Simulation summary

r2SCAN meta-GGA run on CuMnS2 (I-42d), (102) surface finished: work function = 5.70 eV
r2SCAN meta-GGA run on CaPtGa2 intermetallic (Cmcm), (112)-oriented surface finished: work function = 3.70 eV
r2SCAN+rVV10 run on potassium lanthanum telluride (KLa3Te4) (R-3m), (01-15)-oriented surface finished: work function = 2.81 eV
r2SCAN+rVV10 run on lithium niobium oxide (Li2NbO3) (Immm), (103)-oriented surface finished: work function = 2.81 eV
r2SCAN meta-GGA run on barium nickel phosphide (BaNi2P4) (Cccm), (101)-oriented surface, NM calculation finished: work function = 3.86 eV
r2SCAN meta-GGA run on barium iridium oxide (Ba2IrO4) (I4/mmm), (001)-oriented surface finished: work function = 1.91 eV
r2SCAN meta-GGA run on yttrium germanide (YGe2) (Cmcm), (021)-oriented surface finished: work function = 4.14 eV
r2SCAN meta-GGA run on TaIr4Sn (I4/mmm), (001) surface finished: work function = 4.07 eV
r2SCAN+D4 run on holmium telluride (HoTe3) (P21), (001)-oriented surface finished: work function = 6.21 eV
DFT (PBEsol) run on Hf3Sn intermetallic (P63/mmc), (0001)-oriented surface finished: work function = 4.29 eV
r2SCAN meta-GGA run on lanthanum tantalum carbide (La2Ta2C3) (C2/m), (20-1)-oriented surface finished: work function = 2.18 eV
r2SCAN+rVV10 run on Ni6P2S (P-62m), (30-32)-oriented surface, NM calculation finished: work function = 5.01 eV
r2SCAN meta-GGA run on Pt3AgSn6 (I4/mmm), (112) surface finished: work function = 4.16 eV
r2SCAN meta-GGA run on ruthenium silicide (RuSi) (Pnma), (101)-oriented surface finished: work function = 5.03 eV
r2SCAN meta-GGA run on hafnium tungsten carbide (Hf2WC3) (P63/mmc), (10-10)-oriented surface finished: work function = 3.81 eV
r2SCAN meta-GGA run on ordered Ti3In0.5Ga0.5 (Cmmm), (101)-oriented surface finished: work function = 3.84 eV
r2SCAN meta-GGA run on vanadium cobalt phosphide (VCoP) (Pnma), (112)-oriented surface finished: work function = 4.49 eV
r2SCAN meta-GGA run on LiZr2Ta2C3O2 (R-3m), (0001) surface finished: work function = 1.19 eV
r2SCAN meta-GGA run on Heusler Pd2MnIn, (211)-oriented surface finished: work function = 4.26 eV
r2SCAN meta-GGA run on titanium technetium silicide (Ti2TcSi2) (P4/mbm), (301)-oriented surface finished: work function = 4.38 eV
r2SCAN meta-GGA run on niobium cobalt germanide (Nb2Co3Ge) (P63/mmc), (10-10)-oriented surface finished: work function = 4.67 eV
r2SCAN+rVV10 run on tantalum nickel telluride (TaNi5Te2) (I4/mmm), (001)-oriented surface, NM calculation finished: work function = 4.76 eV
r2SCAN meta-GGA run on CoPd intermetallic (R-3m), (10-14)-oriented surface finished: work function = 4.87 eV
r2SCAN meta-GGA run on ScRu4Ga4 intermetallic (I4mm), (110)-oriented surface finished: work function = 4.44 eV
r2SCAN meta-GGA run on ZrTiN2 (P63/mmc), (10-10) surface finished: work function = 2.94 eV
r2SCAN meta-GGA run on samarium platinum germanide (SmPt3Ge) (P4/nmm), (101)-oriented surface finished: work function = 4.34 eV
r2SCAN meta-GGA run on FeCuAl2 intermetallic (Fm-3m), (331)-oriented surface finished: work function = 4.60 eV
r2SCAN meta-GGA run on TaInAl2 intermetallic (I4/mmm), (213)-oriented surface finished: work function = 4.18 eV
r2SCAN meta-GGA run on zirconium tantalum nitride (Zr3TaN2) (Cmcm), (101)-oriented surface finished: work function = 3.86 eV
r2SCAN meta-GGA run on Mg2Ni3Pt intermetallic (P63/mmc), (11-20)-oriented surface finished: work function = 4.06 eV
r2SCAN meta-GGA run on Ca3NTe (Pm-3m), (211) surface finished: work function = 2.66 eV
r2SCAN meta-GGA run on Ti6O (P-31c), (0001) surface finished: work function = 4.29 eV